Computed values

Compound  System  Functional  Remark  Result
amorphous InZnO_x (In/Zn = 1/2)  Zn atom (bonded to 4 O at 1.93 to 2.00 Å), defect-free, quenched sample 3  r2SCAN meta-GGA  such values missed their lab check; a learned potential made the glass  QCC C_Q for Zn-67 17.3 MHz; EFG asymmetry parameter η 0.38
amorphous InZnO_x (In/Zn = 1/3)  Zn atom (with a share of the trapped electrons; neighbours O at 1.95, 2.02 and 2.12 Å; nearest metal Zn at 2.48 Å; 1.62 Å from the defect) at an O vacancy (charge 0; the missing O was bonded to 4 Zn; nearest metals Zn at 1.6 Å, Zn at 1.8 Å, Zn at 1.9 Å, Zn at 2.1 Å and Zn at 3.5 Å)  r2SCAN meta-GGA  such values missed their lab check; a learned potential made the glass  QCC C_Q for Zn-67 21.4 MHz; EFG asymmetry parameter η 0.51
amorphous Ga-Zn oxide (Ga:Zn = 1:5)  Zn atom (bonded to 4 O; 3.79 Å from the defect) at an O vacancy (charge 0; the missing O was bonded to 1 Ga and 2 Zn; nearest metals Ga at 1.5 Å, Zn at 1.5 Å, Zn at 1.8 Å, Ga at 3.1 Å and Zn at 3.2 Å)  r2SCAN meta-GGA  such values missed their lab check; a learned potential made the glass  QCC C_Q for Zn-67 22.6 MHz; EFG asymmetry parameter η 0.51
amorphous InZnO_x (In/Zn = 1/5)  Zn atom (bonded to 4 O; 3.44 Å from the defect) at interstitial H (charge +1; as a hydroxyl; nearest metals Zn at 2.4 Å, Zn at 2.4 Å, Zn at 2.5 Å, In at 2.7 Å and Zn at 2.7 Å)  HSE06 on r2SCAN geometries  such values missed their lab check; a learned potential made the glass  QCC C_Q for Zn-67 -15.6 MHz
In-Ga-Zn oxide (amorphous, 1:3:6 metal atomic ratio)  Zn atom (bonded to 4 O; 3.86 Å from the defect) at interstitial H (charge -1; as H on metal; nearest metals Zn at 1.6 Å, Zn at 1.8 Å, Ga at 2.5 Å, Zn at 3.1 Å and Zn at 3.3 Å)  HSE06 on r2SCAN geometries  such values missed their lab check; a learned potential made the glass; usually not the lowest form at this charge  QCC C_Q for Zn-67 -18.1 MHz
In-Ga-Zn oxide (amorphous, 2:1:3 metal atomic ratio)  Zn atom (bonded to 4 O; 3.12 Å from the defect) at interstitial H (charge -1; as H on metal; nearest metals Ga at 1.6 Å, Zn at 1.9 Å, Zn at 3.1 Å, In at 3.2 Å and In at 3.3 Å)  LAK on r2SCAN geometries  such values missed their lab check; a learned potential made the glass; usually not the lowest form at this charge; includes a lasting rearrangement of the glass  QCC C_Q for Zn-67 20.3 MHz